Relaxed structures from a DFT study of the aqueous cleavage of the Ta-O bond of TaO(OH)2-OTaO(OH)2 (a cluster model of Ta2O5) by HF with H3O⁺; 3 further explicit waters, its parts already together

They can include metastable forms and fragments. Learned potentials proposed many of the starting structures.

An intermediate (1 F, 14 H, 11 O and 2 Ta atoms, charge +1, singlet), relaxed in B3LYP-D4 in a continuum of water:
28
pbc="F F F"
O 0.817 -2.238 2.831
Ta 1.044 -1.087 1.316
O 2.877 -1.51 0.966
O 1.379 0.567 2.225
O 0.779 0.178 -0.388
Ta -0.671 0.693 -1.874
O -1.788 1.014 -3.342
O -0.4 -1.45 -2.301
O -1.122 -0.6 1.665
F 0.912 0.823 -3.013
O -0.647 2.414 -1.099
O 0.218 -2.357 0.001
O -2.066 -0.065 -0.707
O 0.361 2.989 1.353
H 3.186 -2.277 0.458
H 1.048 1.467 1.996
H 0.288 -1.673 -2.951
H -1.291 0.128 2.284
H 1.43 0.895 -0.32
H 1.02 3.702 1.338
H -0.344 3.315 1.937
H -1.589 -0.37 0.805
H -0.168 -1.942 -1.435
H -2.161 1.074 -4.23
H -2.619 -0.811 -0.986
H -0.234 -3.144 0.342
H -0.272 2.675 -0.216
H 0.016 -2.411 3.347

An intermediate (1 F, 14 H, 11 O and 2 Ta atoms, charge +1, singlet), relaxed in B3LYP-D4 in a continuum of water:
28
pbc="F F F"
O -0.609 -0.827 -1.843
Ta 1.445 -1.002 -0.992
O 3.13 -0.917 -0.073
O 2.081 -1.814 -2.553
O 0.552 0.003 0.679
Ta -0.849 1.55 1.109
O -1.843 0.211 1.996
O 0.618 2.664 -0.101
O -1.89 3.045 1.54
F 0.433 2.008 2.513
O -1.617 1.281 -0.687
O 1.473 0.876 -1.714
O 0.7 -2.586 -0.178
O -1.534 -2.437 1.493
H 3.256 -0.657 0.852
H 2.255 -2.137 -3.444
H 1.027 2.04 -0.802
H -2.217 3.905 1.831
H 1.125 1.038 -2.604
H -1.673 2.006 -1.328
H -1.43 -2.981 2.291
H 0.674 -0.546 1.471
H 1.355 3.068 0.386
H -1.752 -0.772 1.873
H -1.182 -1.597 -1.701
H -0.099 -2.611 0.396
H -2.333 -2.784 1.061
H -1.093 -0.027 -1.469

An intermediate (1 F, 14 H, 11 O and 2 Ta atoms, charge +1, singlet), relaxed in B3LYP-D4 in a continuum of water:
28
pbc="F F F"
O 3.784 0.38 1.19
Ta 2.132 0.364 0.269
O 2.462 -0.913 -1.116
O 2.357 1.992 -0.687
O 0.009 0.339 -0.822
Ta -1.96 -0.915 -0.133
O -1.441 -0.099 1.495
O -2.986 0.635 -0.774
O 0.957 1.094 1.685
F -1.773 -1.356 -2.043
O -3.49 -1.923 0.398
O 1.426 -1.445 1.285
O -0.629 -2.393 0.079
O -1.081 2.661 -0.802
H 2.014 -1.729 -1.386
H 1.749 2.495 -1.251
H -3.328 0.695 -1.68
H -0.401 -2.978 -0.659
H -0.326 1.312 -0.82
H -0.935 3.142 0.028
H -1.954 2.22 -0.7
H 0.156 0.118 -1.759
H 1.158 -1.316 2.21
H -0.598 0.393 1.686
H 0.645 -1.913 0.824
H 0.899 2.062 1.728
H -3.434 -2.808 0.793
H 4.588 -0.113 0.96

The products' complex (1 F, 14 H, 11 O and 2 Ta atoms, charge +1, singlet), relaxed in B3LYP-D4 in a continuum of water:
28
pbc="F F F"
O -0.214 1.835 -0.392
Ta 1.792 1.7 0.455
O 1.45 2.932 1.891
O 2.185 2.989 -0.897
O 3.597 1.385 1.032
Ta -1.788 -1.865 -0.354
O -0.321 -1.831 1.005
O -3.238 -2.353 0.781
O 0.709 0.379 1.773
F -1.142 -3.701 -0.634
O -2.052 0.082 -0.028
O 1.895 0.002 -0.592
O -0.151 -1.17 -1.645
O -2.704 -1.964 -2.041
H 1.213 2.829 2.824
H 1.618 3.528 -1.467
H -0.943 1.137 -0.236
H 0.304 -0.51 1.463
H 4.204 0.754 0.616
H -2.708 0.379 0.621
H 0.159 0.734 2.488
H 0.33 -2.548 1.044
H 2.481 -0.717 -0.309
H -4.18 -2.448 0.572
H 0.654 -0.688 -1.252
H -0.348 -0.785 -2.512
H -2.461 -2.286 -2.921
H -0.341 2.2 -1.282

The reactants' complex (1 F, 14 H, 11 O and 2 Ta atoms, charge +1, singlet), relaxed in B3LYP-D4 in a continuum of water:
28
pbc="F F F"
O -0.891 1.758 0.299
Ta -0.918 -0.068 1.664
O -1.861 1.152 2.792
O -2.443 -0.616 0.564
O 0.274 -0.764 0.322
Ta 0.838 -1.1 -1.502
O 0.215 -2.911 -1.674
O 1.243 1.069 -1.286
O 2.65 -1.577 -1.165
F 2.514 1.594 0.705
O -1.28 -0.478 -1.857
O -0.841 -1.5 2.922
O 0.898 0.869 2.383
O 1.006 -0.675 -3.373
H -2.038 2.095 2.912
H -3.326 -0.24 0.707
H 1.844 1.322 -0.45
H -1.9 -0.558 -1.083
H -0.418 -2.361 2.778
H -1.74 -0.774 -2.658
H 3.059 -1.789 -0.312
H 1.613 1.19 1.688
H 1.575 1.547 -2.062
H -0.704 -3.177 -1.829
H -0.216 1.698 -0.418
H 0.806 1.552 3.065
H 0.794 0.128 -3.871
H -0.756 2.614 0.737
